DFT results

A P atom (bonded to 3 Cl, and to Ir of the surface) of intact adsorbed PCl3 on Ir(111)-(2×2) with 0.25 ML of O in fcc sites (adsorbed at an areal density of 0.98/nm²) was studied in r2SCAN+rVV10 (remark: at best metastable, as a reacted form is lower), where its bond length P-Cl equals 2.04 Å, its bond length P-Ir (to the surface) equals 2.18 Å and its height above the adsorbate-free surface's top heavy atom equals 1.2 Å.